Computed values

At the r²SCAN level, V4Si (space group R32) shows an atomic volume of 12.9 Å³/atom.
According to r²SCAN, Ga2ZrO3 (space group P4/nmm) has an atomic volume of 13.5 Å³/atom.
At the r2SCAN+U level, ZnNiZrO5 (space group Pbam) shows an atomic volume of 10.1 Å³/atom.
According to r2SCAN+rVV10, AgAu₇Ir₄W₄Se₂₄ (space group P2₁/m) (no spin) has an atomic volume of 21.7 Å³/atom.
At the r2SCAN+rVV10 level, NaTlBr₄ (space group P2₁2₁2₁) shows an atomic volume of 31.5 Å³/atom.
At the GGA-PBEsol level, Nb₄Mn₆ZnGa (space group P3̄m1) shows an atomic volume of 13.2 Å³/atom.
According to r2SCAN+U, Mg₇Mn₅V₄O₁₆ (space group P4̄m2) has an atomic volume of 10.1 Å³/atom.
According to GGA-PBEsol, Co2Te3 (space group R-3) has an atomic volume of 19.7 Å³/atom.
According to r2SCAN+U+rVV10, FeNbO₂F₄ (space group Cmmm) has an atomic volume of 15.3 Å³/atom.
According to r²SCAN, LaVAl₂ (space group P1̄) has an atomic volume of 20.4 Å³/atom.
At the r²SCAN level, LiNdBe₂F₈ (space group P2₁) shows an atomic volume of 12.2 Å³/atom.
At the r2SCAN+rVV10 level, Li2Si2O5·10H2O (space group Aea2) shows an atomic volume of 7.2 Å³/atom.
According to r²SCAN, LiLa₃HfTiO₉ (space group P3c1) has an atomic volume of 12.9 Å³/atom.
At the r2SCANh level, Al2WO6 (space group P-31m) shows an atomic volume of 9.2 Å³/atom.
At the r²SCAN level, Pd₉Te (space group P4/nmm) shows an atomic volume of 15.6 Å³/atom.
According to r2SCAN+rVV10, LaYHfO₅ (space group P2₁2₁2₁) (no spin) has an atomic volume of 14.0 Å³/atom.
According to r2SCAN+rVV10, AgAu5Se3 (space group P63/mcm) has an atomic volume of 21.0 Å³/atom.
At the r²SCAN level, Cu2RuO5 (space group P2/m) shows an atomic volume of 10.2 Å³/atom.
At the r2SCAN+rVV10 level, Ag₂BiGeO₅ (space group P1̄) shows an atomic volume of 13.3 Å³/atom.
According to r²SCAN, Li₁₅PdTe₈ (space group F4̄3m) has an atomic volume of 22.7 Å³/atom.
According to r2SCAN+U, Th2W2O7 (space group Fd-3m) has an atomic volume of 13.7 Å³/atom.
According to r2SCAN+rVV10, Y₂Co₂Se₅ (space group P4₂/nmc) has an atomic volume of 23.3 Å³/atom.
At the r²SCAN level, Mg₂ZrO₄ (space group R3̄m) shows an atomic volume of 11.3 Å³/atom.
At the r²SCAN level, BaB₂C₄ (space group Ama2) shows an atomic volume of 13.3 Å³/atom.
At the r²SCAN level, AuGaSiO5 (space group Aem2) shows an atomic volume of 15.1 Å³/atom.
At the r2SCAN+rVV10 level, WAl₂As₄ (space group P2₁) shows an atomic volume of 20.1 Å³/atom.
According to r²SCAN, NiCuSi₂ (space group P4̄2m) has an atomic volume of 12.6 Å³/atom.
According to r²SCAN, NaLiCuOF₂ (space group P1̄) has an atomic volume of 10.2 Å³/atom.
According to r2SCAN+rVV10, Ag₂GeO₃ (silver metagermanate) (space group Pnma) (no spin) has an atomic volume of 14.0 Å³/atom.
At the r²SCAN level, LuTh₃Cr₈Al₆C₆ (space group Cm) shows an atomic volume of 14.6 Å³/atom.
At the r²SCAN level, Zr₃Cu₅ (space group P1̄) shows an atomic volume of 15.9 Å³/atom.
At the r2SCAN+rVV10 level, IrZn₂Sb (space group P6₃/mmc) shows an atomic volume of 19.6 Å³/atom.